Calculated properties

r²SCAN gives AlAuTi4N2 in P-6m2, no. 187 a ħω_p of 2.68 eV, a root-mean-square Fermi velocity of 2.67 ×10⁵ m/s, a ρλ of 21.1 ×10⁻¹⁶ Ω m², an ω_p,min of 2.23 eV, a maximum Drude plasma frequency of 2.87 eV and a ρλ product along the best axis of 19.4 ×10⁻¹⁶ Ω m².
r²SCAN gives InRhCa4 in C2/c, no. 15 a hyperbolic bandwidth of 0.00 eV and a mean ε2 over 800–2500 nm (interband only, no Drude term) of 39.
r²SCAN predicts that IrNiY2 in Fm-3m, no. 225 has an Y-4d N(E_F) per eV per Y atom of 0.39, a Ni-3d N(E_F) per eV per Ni atom of 0.50 and an Ir-5d N(E_F) per eV per Ir atom of 0.36.
r²SCAN predicts that Ag4ScY in P4/mmm, no. 123 (remark: metallic, and in good metals electrons carry most of the heat) has a K/μ of 2.45, a longitudinal sound velocity of 4.20 km s⁻¹, a v_t of 2.16 km s⁻¹, an average elastic wave velocity v_m of 2.42 km s⁻¹, a Debye temperature of 266 K and a κ_L,min of 0.65 W m-1 K-1.
r²SCAN+U+rVV10 gives MnAg3Br6Cl2 in C2/m, no. 12 a formation energy from the elements of -0.6 eV/atom.
r²SCAN gives NdRu3B2 in P6/mmm a hyperbolic bandwidth of 0.00 eV and a mean ε2 over 800–2500 nm (interband only, no Drude term) of 46.
r²SCAN gives Ru5Zr2HfB2 in P4/mbm, no. 127 a lightness in the CIE L*a*b* color space of 77, an a* value of -1, a CIELAB b* of -4 and a chroma C* of 4.
r²SCAN gives In3Rh2NiZr2Hf in Amm2, no. 38 a mean Bader charge on hafnium atoms of 1.60 e, a mean Bader charge on zirconium atoms of 1.56 e, a mean Bader charge on nickel atoms of -0.87 e, a mean Bader charge on rhodium atoms of -1.67 e and a mean Bader charge on indium atoms of -0.17 e.
r²SCAN gives AlCuBi2S5 in Cmc21, no. 36 a second-order elastic constant C44 of 21.7 GPa, a second-order elastic constant C55 of 16.9 GPa and a second-order elastic constant C66 of 21.0 GPa.
r²SCAN+rVV10 predicts that SnAg2CaSe4 in I222, no. 23 has a 4d orbital population per Ag atom (occupied states) of 9.8, a band center ε_4d − E_VBM of occupied Ag states of -4.39 eV, a 5s orbital population per Sn atom (occupied states) of 1.3, a band center ε_5s − E_VBM of occupied Sn states of -9.34 eV, a 5p orbital population per Sn atom (occupied states) of 2.1 and a 4p orbital population per Se atom (occupied states) of 4.8.
r²SCAN+rVV10 gives CsSbH2Cl8 in P-1, no. 2 a hole effective mass along a* of 3.3 mₑ, a hole effective mass m_h* at 15° to the [011] axis of 9.2 mₑ and a hole effective mass m_h* at 2° to the [01−1] axis of 14 mₑ.
r²SCAN predicts that Au6ZnGa in P-1 has a real part of the relative permittivity at 633 nm of -23 and an imaginary permittivity ε″ at 633 nm of 17.
r²SCAN+rVV10 shifted to the HSE06 gap predicts that Cs3LiPa2Se6 in C2/m has a refractive index n (λ → ∞) of 2.17, an ε_inf of 4.69, a real part of the complex refractive index at 589 nm of 2.28, a Δn(λ → ∞) of 0.063, a birefringence at 589 nm of 0.076 and a direct optical absorption onset E_onset at 1 μm⁻¹ of 2.30 eV.
r²SCAN predicts that Li2Ag(CO3)2 in P-1 has a mean Ag spin magnetic moment including the spin polarization it induces of 1 Bohr magnetons.
r²SCAN+rVV10 gives CrSeS in P-3m1, no. 164 a mean Bader charge on chromium atoms of 1.22 e, a mean Bader charge on selenium atoms of -0.53 e and a mean Bader charge on sulfur atoms of -0.69 e.
r²SCAN gives Ba5Si3 in P4/ncc a closest Si–Si contact distance of 2.44 Å and a d_NN(Ba–Si) of 3.37 Å.